First-principles data

formula  space group  case  theory  result
WC-type niobium nitride  -  under uniaxial strain of -3% in the [11-20] direction  AM05  N(E) within ~0.2 eV of E_F 0.106 states/eV per atom; ΔE vs. the undeformed cell 16.67 meV/atom; axial stress under uniaxial loading (tensile positive) -17.40 GPa
Nb5Zn intermetallic  P-62m  lattice fixed to that of Zr5Zn  OFR2  N(E) within ~0.2 eV of E_F 1.420 states/eV per atom
ZrFeRhGa intermetallic  F-43m  -0.75% (001) biaxial strain  BLYP  N(E) within ~0.2 eV of E_F 0.202 states/eV per atom; average Fermi velocity 2.604 10⁵ m/s; ΔE vs. the undeformed cell 1.559 meV/atom; average in-plane stress (tensile positive) -1.963 GPa
TiPdNiGa  F-43m  -  r2SCAN+SOC  N(E) within ~0.2 eV of E_F 0.785 states/eV per atom